Simulation summary

When Sr3Pd4Zn4 (Immm) is calculated with r2SCAN, the width of the photon-energy range with hyperbolic dispersion is 0.00 eV and the mean imaginary dielectric constant ε₂ due to interband transitions at wavelengths of 800 to 2500 nm is 31.
When AlGa3Ni4La2 (P-4m2, #115) is calculated with r2SCAN, the width of the photon-energy range with hyperbolic dispersion is 0.00 eV and the mean imaginary dielectric constant ε₂ due to interband transitions at wavelengths of 800 to 2500 nm is 40.
We ran r2SCAN on Rh4SrAs3 (P4/mmm, #123) and found that its width of the photon-energy range with hyperbolic dispersion is 0.00 eV and its mean imaginary dielectric constant ε₂ due to interband transitions at wavelengths of 800 to 2500 nm is 27.
We ran r2SCAN on Al4Pd2CaBa (Amm2, #38) and found that its width of the photon-energy range with hyperbolic dispersion is 0.00 eV and its mean imaginary dielectric constant ε₂ due to interband transitions at wavelengths of 800 to 2500 nm is 35.
We ran r2SCAN on Pt2YCa2 (P4/mbm, #127) and found that its width of the photon-energy range with hyperbolic dispersion is 0.00 eV and its mean imaginary dielectric constant ε₂ due to interband transitions at wavelengths of 800 to 2500 nm is 28.
When Bi2Mg (Cmcm, #63) is calculated with r2SCAN+rVV10, the width of the photon-energy range with hyperbolic dispersion is 0.00 eV and the mean imaginary dielectric constant ε₂ due to interband transitions at wavelengths of 800 to 2500 nm is 46.
When Zr2CN (P4/mmm, #123) is calculated with r2SCAN, the width of the photon-energy range with hyperbolic dispersion is 0.00 eV and the mean imaginary dielectric constant ε₂ due to interband transitions at wavelengths of 800 to 2500 nm is 12.
We ran r2SCAN on Pt7SnP2 (I4/mmm) and found that its width of the photon-energy range with hyperbolic dispersion is 0.00 eV and its mean imaginary dielectric constant ε₂ due to interband transitions at wavelengths of 800 to 2500 nm is 43.